We ran RPBE on rescaled r²SCAN geometries on the V_N–H complex in divanadium nitride (V$_{2}$N) (P$\bar{3}$1m, #162) (most stable of the nonequivalent N vacancy sites) (remark: not checked against measurements) and found that its base-10 logarithm of the number of vacancies per host atom needed to bind half of the hydrogen atoms at 100 °C is -8.4, its base-10 logarithm of the number of vacancies per host atom needed to bind half of the hydrogen atoms at 400 °C is -4.9 and its base-10 logarithm of the number of vacancies per host atom needed to bind half of the hydrogen atoms at 800 °C is -3.2.
We ran RPBE on rescaled r²SCAN geometries on H trapped at a vacancy in Pd (Fm-3m) (remark: not checked against measurements; run without spin, though r2SCAN would give the crystal moments) and found that its base-10 logarithm of the number of vacancies per host atom needed to bind half of the hydrogen atoms at 100 °C is -1.4, its base-10 logarithm of the number of vacancies per host atom needed to bind half of the hydrogen atoms at 400 °C is -0.6 and its base-10 logarithm of the number of vacancies per host atom needed to bind half of the hydrogen atoms at 800 °C is -0.2.
We ran r²SCAN+rVV10 on rescaled r²SCAN geometries on the V_B–H complex in tantalum diboride (TaB$_{2}$) (P6/mmm, #191) (remark: not checked against measurements; the real crystal is probably full of vacancies, unlike this ideal one) and found that its base-10 logarithm of the number of vacancies per host atom needed to bind half of the hydrogen atoms at 100 °C is -22.2, its base-10 logarithm of the number of vacancies per host atom needed to bind half of the hydrogen atoms at 400 °C is -12.4 and its base-10 logarithm of the number of vacancies per host atom needed to bind half of the hydrogen atoms at 800 °C is -7.9.
We ran PBEsol on rescaled r²SCAN geometries on H trapped at a vacancy of N in Nb2N (P-31m) (the lowest of the inequivalent N sites) (remark: not checked against measurements) and found that its base-10 logarithm of the number of vacancies per host atom needed to bind half of the hydrogen atoms at 100 °C is -8.5, its base-10 logarithm of the number of vacancies per host atom needed to bind half of the hydrogen atoms at 400 °C is -4.9 and its base-10 logarithm of the number of vacancies per host atom needed to bind half of the hydrogen atoms at 800 °C is -3.3.
We ran r²SCAN+rVV10 on rescaled r²SCAN geometries on H trapped at a vacancy in Ru (P63/mmc) (remark: not checked against measurements) and found that its base-10 logarithm of the number of vacancies per host atom needed to bind half of the hydrogen atoms at 100 °C is -7.4, its base-10 logarithm of the number of vacancies per host atom needed to bind half of the hydrogen atoms at 400 °C is -4.2 and its base-10 logarithm of the number of vacancies per host atom needed to bind half of the hydrogen atoms at 800 °C is -2.8.
When the V_N–H complex in zirconium mononitride (ZrN) (Fm$\bar{3}$m, #225) is calculated with RPBE on rescaled r²SCAN geometries (remark: not checked against measurements), the base-10 logarithm of the number of vacancies per host atom needed to bind half of the hydrogen atoms at 100 °C is -26.1, the base-10 logarithm of the number of vacancies per host atom needed to bind half of the hydrogen atoms at 400 °C is -14.6 and the base-10 logarithm of the number of vacancies per host atom needed to bind half of the hydrogen atoms at 800 °C is -9.4.
When the V_Ti–H complex in TiAlN$_{2}$ (I4$_{1}$/amd, #141) is calculated with r²SCAN (remark: not checked against measurements; the lone vacancy reconstructs, with one Al atom moved from its own site to a site of Ti), the base-10 logarithm of the number of vacancies per host atom needed to bind half of the hydrogen atoms at 100 °C is -28.0, the base-10 logarithm of the number of vacancies per host atom needed to bind half of the hydrogen atoms at 400 °C is -15.5 and the base-10 logarithm of the number of vacancies per host atom needed to bind half of the hydrogen atoms at 800 °C is -9.7.
We ran r²SCAN on the V_Ir–H complex in iridium dioxide (IrO$_{2}$) (P4$_{2}$/mnm, #136) (remark: not checked against measurements) and found that its base-10 logarithm of the number of vacancies per host atom needed to bind half of the hydrogen atoms at 100 °C is -26.4, its base-10 logarithm of the number of vacancies per host atom needed to bind half of the hydrogen atoms at 400 °C is -15.0 and its base-10 logarithm of the number of vacancies per host atom needed to bind half of the hydrogen atoms at 800 °C is -9.7.